DFT results

## orthorhombic CdAsP (No. 24), C-on-P substitution
r2SCAN with HSE06 band edges results
transition level ε(+/-) measured from the VBM: 0.38 eV
transition level ε(+/-) measured down from the CBM: 0.77 eV

## monoclinic BaPdP2O8 (No. 12), H in an interstitial position
r2SCAN with HSE06 band edges results
remark: further charges may be stable
unpaired electron number in the q = +1 state: 0.00
unpaired electron number in the q = 0 state: 1

## Cu2MgSiSeS3 (Cm), P on Si's site
r2SCAN with HSE06 band edges results
transition level ε(+/0) measured from the VBM: 1.56 eV
transition level ε(+/0) measured down from the CBM: 1.12 eV
transition level ε(0/-) measured from the VBM: 1.69 eV
transition level ε(0/-) measured down from the CBM: 1.00 eV
transition level ε(-/2-) measured from the VBM: 2.42 eV
transition level ε(-/2-) measured down from the CBM: 0.26 eV

## wurtzite ZnO (P63mc), Cu on Zn's site next to Li on Zn's site
DFT (r2SCAN) results
transition level ε(0/-) measured from the VBM: 0.44 eV